compound, space group, functional, result
rhombohedral As1 F5 Mn1 Sr3, R3̄m, r2SCAN+U, bulk modulus B0 67 GPa
triclinic Co1 Sb2 Te5, P1̄, r2SCAN+rVV10, ρ 6.56 g/cc; decomposition energy ΔEd (compound minus competing phases) 31 meV/atom; E_coh 3.01 eV/atom; D(EF) 0.22 per eV per atom
monoclinic Ca1 Ir5 Si3, P2₁/m, r2SCAN, average volume per atom 15 A^3/atom
monoclinic Au7 Fe2 Nb1, C2/m, r2SCAN, theoretical Eg 0.0 eV